Task: estimate the r2SCAN+rVV10 result for Rb2MgGeTe4 [C2].
Answer: net magnetic moment μ 0.00 μB per atom

Q: What does r2SCAN+D4 give for WMo2B3 [Cmcm]?
A: The net magnetic moment μ is 0.00 μB per atom.